formula & case & theory & remark & result \\
\hline
gas-phase reaction CH3N(CH3)CH2CH2NCH2 → CH3N(CH2)CH3 + CH2NCH2 & - & rev-vdW-DF2//PBE0-D3(BJ) & not checked against measurements & reaction enthalpy at 298 K 259.4 kJ/mol \\
surface step NH$_{3}$* + I* → NH$_{2}$* + HI* on the Al/Rh-terminated (110) face of RhAl & - & harmonic transition-state theory on RPBE//rev-vdW-DF2 & - & log10 of the forward rate constant in s⁻¹ (200 °C, per site at unit coverages) -6.7; log10 of the forward rate constant in s⁻¹ (300 °C, per site at unit coverages) -3.5; log10 of the forward rate constant in s⁻¹ (400 °C, per site at unit coverages) -1.2; log10 of the backward rate constant in s⁻¹ (300 °C, per site at unit coverages) 11.5 \\
O_i at the Σ17 (1 $\bar{5}$ 5)/($\bar{7}$ $\bar{1}$ 1) asymmetric GB of bcc Mo, 61.9° misorientation & site ranked 45 of 60 from the most stable by a learned potential, 0.71 solute atoms per nm² & RPBE & not checked against measurements & segregation energy from its most stable site in bulk Mo (negative if bound) -0.42 eV \\
gas-phase reaction Zr(NMe2)3(Me-amd) → Zr(NMe2)2(Me-amd) + NMe2 & Me-amd: N,N'-dimethylacetamidinato & a collision-limit estimate on PBE0-D3(BJ) & not checked against measurements & log10 of an upper bound on the high-pressure rate constant in s⁻¹ (200 °C) -16.9; log10 of an upper bound on the high-pressure rate constant in s⁻¹ (300 °C) -10.4; log10 of an upper bound on the high-pressure rate constant in s⁻¹ (400 °C) -5.9 \\
the gas-phase ligand exchange ScCl3 + Al(CH3)3 → Sc(CH3)Cl2 + Al(CH3)2Cl & - & r²SCAN-D4//ωB97X-D3(BJ) & not checked against measurements & reaction enthalpy at 298 K 46.4 kJ/mol \\
MoO$_{2}$Cl$_{2}$ on Si(100)-(2×1) with each dimer atom capped by a single H & coverage 0.85 per nm², intact & r²SCAN+rVV10 & not checked against measurements; at best metastable, as a reacted form is lower in r2SCAN+rVV10 & adsorption energy (negative if bound) -0.44 eV \\
monoclinic HfO$_{2}$, space group P21/c, doped with indium (6.25% of cation sites) and containing 1.56% compensating oxygen vacancies & clamped to the polar phase's (001) plane at +2% biaxial strain, in its own lowest orientation, one quasi-random Hf30In2O63 cell & r²SCAN+rVV10 & - & density 9.898 g/cm³; effective polar phonon frequency 343 cm-1 \\
Co(0001) with 7.1×10¹⁴ Cl/cm² on its terrace & etch step *CoCl2 + *Cl → CoCl3(g) (the Co is an adatom, and takes Cl from the terrace), 0.84 nm² cell & r²SCAN+rVV10 & - & Co-Cl distance at the transition state (a bond that the reaction forms) 3.13 Å; Co-Cl distance at the transition state (a bond that the reaction breaks, shortest of 3) 2.25 Å; Co-Cl distance at the transition state (a bond that the reaction breaks, longest of 3) 2.42 Å; lower bound on the transition state's imaginary frequency 51 cm-1 \\
gas-phase reaction Ru(C2H5)Cp(CO)2 + Si(O)(OSiH3)3 → Ru(CH3CH)Cp(CO)2 + Si(OH)(OSiH3)3 & second reactant: a molecular model of a non-bridging oxygen, which is an Si-O radical; surface modeled: silica & collision theory for hard spheres 5 Å across & not checked against measurements; no saddle was found, and the real rate may be far lower; one step's saddle wasn't found in DFT & log10 of an upper bound on the rate constant in cm³ molecule⁻¹ s⁻¹ (100 °C, high-pressure limit) -9.7; log10 of an upper bound on the rate constant in cm³ molecule⁻¹ s⁻¹ (200 °C, high-pressure limit) -9.6; log10 of an upper bound on the rate constant in cm³ molecule⁻¹ s⁻¹ (300 °C, high-pressure limit) -9.6; log10 of an upper bound on the rate constant in cm³ molecule⁻¹ s⁻¹ (400 °C, high-pressure limit) -9.5 \\
gas-phase reaction Zr(nPr)(NMe2)3 → ZrH(NMe2)3 + propene & - & PBE0-D3(BJ) & not checked against measurements & reaction enthalpy at 298 K 117.3 kJ/mol; reaction entropy at 298 K and 1 bar 168 J/(mol K) \\
manganese-doped HfO$_{2}$, antipolar orthorhombic phase (Pbca), 6.25% of cation sites doped, 3.12% of oxygen sites vacant as compensation & stress-free, one quasi-random Hf30Mn2O62 cell & r²SCAN+rVV10 & - & effective coordination number of Mn 5.5; mean bond length of Mn 2.174 Å; effective coordination number of Hf 6.7; mean bond length of Hf 2.126 Å; effective coordination number of O 3.4; mean bond length of O 2.127 Å \\
aq. reaction producing SiF$_{4}$ + H$_{2}$ from HF + SiHF$_{3}$ & undissociated molecules at 1 mol/L in pure water, no explicit solvent & ωB97M-V/SMD//B3LYP-D4 & checked against only a few measurements; the continuum hydrates HF too weakly & Gibbs energy of reaction at 25 °C -96.7 kJ/mol; electronic energy of reaction -92.7 kJ/mol \\